Relaxed structures from a DFT study of the reaction AsH3(g) + CH3* → AsH2* + CH4(g) (exchange with a surface group; the molecule's H atom bonds to the surface group's C atom, and the rest of the molecule stays on the surface) at a surface Ga atom at the trench's edge on otherwise clean GaAs(001)-β2(2×4)

They can include metastable forms and reference structures, such as a clean host or a free molecule. Learned potentials proposed many of the starting structures, and made any amorphous part.

A slab (As57Ga44H27), relaxed in r2SCAN+rVV10 with the first 56 atoms held:
128
Lattice="15.9741 0 0 0 15.9741 0 0 0 25" pbc="T T F"
H 0.833 0 6
H 3.16 0 6
H 7.154 0 6
H 8.82 0 6
H 11.147 0 6
H 15.141 0 6
H 3.16 3.994 6
H 4.827 3.994 6
H 7.154 3.994 6
H 11.147 3.994 6
H 12.814 3.994 6
H 15.141 3.994 6
H 0.833 7.987 6
H 3.16 7.987 6
H 7.154 7.987 6
H 8.82 7.987 6
H 11.147 7.987 6
H 15.141 7.987 6
H 3.16 11.981 6
H 4.827 11.981 6
H 7.154 11.981 6
H 11.147 11.981 6
H 12.814 11.981 6
H 15.141 11.981 6
As 1.997 0 6.994
As 5.99 0 6.994
As 9.984 0 6.994
As 13.977 0 6.994
As 1.997 3.994 6.994
As 5.99 3.994 6.994
As 9.984 3.994 6.994
As 13.977 3.994 6.994
As 1.997 7.987 6.994
As 5.99 7.987 6.994
As 9.984 7.987 6.994
As 13.977 7.987 6.994
As 1.997 11.981 6.994
As 5.99 11.981 6.994
As 9.984 11.981 6.994
As 13.977 11.981 6.994
Ga 1.997 1.997 8.406
Ga 5.99 1.997 8.406
Ga 9.984 1.997 8.406
Ga 13.977 1.997 8.406
Ga 1.997 5.99 8.406
Ga 5.99 5.99 8.406
Ga 9.984 5.99 8.406
Ga 13.977 5.99 8.406
Ga 1.997 9.984 8.406
Ga 5.99 9.984 8.406
Ga 9.984 9.984 8.406
Ga 13.977 9.984 8.406
Ga 1.997 13.977 8.406
Ga 5.99 13.977 8.406
Ga 9.984 13.977 8.406
Ga 13.977 13.977 8.406
As 11.971 1.947 9.768
As 4.013 1.997 9.806
As 0.048 2.077 9.75
As 8.004 2.074 9.812
As 8.005 5.89 9.813
As 4.014 5.973 9.81
As 4.013 9.998 9.806
As 11.974 9.962 9.754
As 0.047 10.064 9.757
As 8.004 10.075 9.811
As 8.007 13.932 9.821
As 4.014 13.966 9.806
As 15.955 5.948 9.896
As 12.045 5.98 9.906
As 15.957 13.935 9.888
As 12.046 13.988 9.906
Ga 8.044 7.977 11.045
Ga 8.094 0.029 11.142
Ga 15.781 0.101 11.14
Ga 4.061 7.987 11.141
Ga 15.779 8.09 11.15
Ga 12.358 8.065 11.197
Ga 4.084 15.967 11.162
Ga 12.276 0.063 11.28
Ga 12.17 3.873 11.289
Ga 15.9 3.915 11.345
Ga 4.088 3.979 11.281
Ga 12.204 11.889 11.263
Ga 15.915 11.911 11.344
Ga 4.096 11.983 11.285
Ga 8.051 12.003 11.347
Ga 8.07 3.979 11.374
As 1.945 0.009 12.431
As 1.939 8.005 12.445
As 10.164 8.04 12.383
As 10.14 0.083 12.515
As 6.079 7.993 12.456
As 6.081 15.971 12.476
As 14.092 0.72 12.796
As 14.03 3.261 12.81
As 10.087 3.848 12.795
As 6.05 3.935 12.837
As 2.073 3.971 12.752
As 14.076 8.725 12.809
As 14.033 11.261 12.808
As 2.083 11.987 12.755
As 6.056 11.995 12.844
As 10.088 12.017 12.775
Ga 9.732 6.058 13.638
Ga 2.649 1.833 13.834
Ga 2.607 6.125 13.787
Ga 2.661 9.853 13.808
Ga 9.498 9.887 13.786
Ga 2.656 14.14 13.803
Ga 9.456 14.168 13.833
Ga 5.869 6.131 13.998
Ga 6.04 9.801 14.081
Ga 6.061 14.191 14.129
Ga 6.068 1.746 14.16
Ga 9.932 1.773 14.317
H 12.789 1.302 15.1
As 7.997 6.849 15.188
As 4.075 1.246 15.63
As 4.063 6.729 15.594
As 4.114 9.238 15.599
As 8.031 9.289 15.59
As 4.088 14.712 15.614
As 7.992 14.707 15.648
As 7.944 1.237 15.659
As 11.752 2.047 15.92
H 11.31 0.772 16.624
H 8.194 6.296 16.577
